DFT results

With DFT (PBEsol), we obtain for Be2MnCo (110) (Fm-3m) (7.4 Å film) a density of states within about 0.2 eV of the Fermi level of 0.618 states/eV per atom, a spin polarisation near the Fermi level of -22.25 % and a largest spin moment on one atom of 2.774 μB.
Calculations on cubic lanthanum oxide fluoride (110) (F-43m) (6.1 Å film) with DFT-LDA (remark: doubtful: it includes the strain energy of another functional's geometry) yield a surface energy of 1.04 J/m².
With DFT (PBE), we obtain for a (001) film of MoAs (about 10 Å thick, with Ta for the outermost Mo) a mean distance to the nearest neighbour of 2.524 Å, a height between the outermost atoms of 8.274 Å and a distance from a replaced site to the nearest atom of the rest of the film of 2.467 Å.
Calculations on a nanosheet of In3Se2S (Cm) (1 layer) with optB88-vdW yield an ionization potential of 6.35 eV.